Calculated properties

r2SCAN+rVV10 predicts that Mg(Sc) in intermetallic ScZr₃Ru₄ in R3̄m, no. 166 (1 of 4 replaced) has a density of states within about 0.4 eV of the Fermi level of 0.301 states/eV per atom.

r²SCAN gives yttrium nickel silicide (YNi₄Si) in Cmmm, no. 65 a volume of 13.3 Å³/atom.

r²SCAN predicts that Mg substituting for Bi in Bi2O2Te in I4/mmm (1 in 10) has a lattice constant a of 3.948 Å, a lattice constant c of 13.01 Å, a mean distance from the doped site to its 4 nearest neighbours of 2.053 Å and a change in volume per atom of -0.332 %.

HSE gives the (010) surface of NaNiO2 in P21/c (4.5 Å film) an ionization energy of 4.73 eV.